Simulation summary

Crystal & Space group & System & Method & Remark & WF [eV] \\
\hline
BaZnInGa2 & Imm2 & (100) surface, 11.3 Å film & PBEsol & - & 3.54 \\
intermetallic Ir₄Co₅ & I4/mmm, No. 139 & (110) facet, film thickness 11.0 Å & HISS & doubtful: the run may have ended in a false, metastable or unconverged electronic or spin state & 4.48 \\
ScInO (scandium indium oxide) & R3̄m, No. 166 & (101̄1) facet, film thickness 11.8 Å & PBEsol & - & 3.50 \\
Sc₂SbS & Pnma, No. 62 & (100) facet, film thickness 9.9 Å & PBEsol & - & 4.13 \\